{"formula": "the reaction MoOCl4(g) + 4/3 NH3(g) → Mo(s) + 2/3 N2(g) + 1/2 O2(g) + 4 HCl(g)", "xc": "ωB97M-V with measured sublimation enthalpies", "remark": "this method missed its lab check", "ΔH_298K for the reaction [eV]": 1.98}